DFT-PBEsol gives nickel in Fm-3m, no. 225 (in shear on (111) along [-1-12], other stresses relaxed) (remark: not checked against measurements; approximate; only a few wavevectors were tested) an ideal strength (true stress, limited by elastic instability) of 14.7 GPa and an engineering shear strain at the onset of instability of 16.1 %. DFT-r2SCAN predicts that cadmium telluride in F-43m, no. 216 (in compression along [111], other stresses relaxed) (remark: not checked against measurements; approximate; only a few wavevectors were tested) has an ideal strength (true stress, limited by elastic instability) of 9.31 GPa and a nominal compressive strain at the onset of instability of 24.3 %.